Computed values

| crystal | case | method | remark | (+2/0) charge transition level above the VBM of amorphous InGaZnO4 [eV] |
|---|---|---|---|---|
| an O vacancy near the interface of amorphous SiO2 on amorphous InGaZnO4 (model 2) | 4.2 Å into the amorphous InGaZnO4 from interface 1, at a site bonded to 3 Ga | HISS | one site in one model; the glass itself may hold the carrier; includes a wider rearrangement of the stack; not converged with the cell's size; a lower structure may be missing; the same calculation in HSE06 missed its lab check | 3.45 |